[ωB97X-D3(BJ)] transition state of the gas-phase abstraction reaction between IrCl(CO)3 and SiCl3 to give Ir(CO)3 and SiCl4, reaction path with 2S+1 = 2: breaking Ir–Cl bond length = 2.54 Å, Mayer bond order of the breaking Ir–Cl bond = 0.25, Si···Cl separation in the nascent bond = 2.09 Å, Mayer bond order of the forming Si-Cl bond = 1.05